HSE06 gives neutral V_{Ba} (16-fold site) in Al6Ba5 in P-6m2 (33-atom supercell, Al-rich conditions) (remark: doubtful: it includes the strain energy of another functional's geometry) an E_form of 1.00 eV.
PBEsol predicts that ZnPt5Ta4 in P4/mmm has a lowest Γ-point phonon frequency excluding acoustic modes (imaginary reported as negative) of 41.60 cm^-1.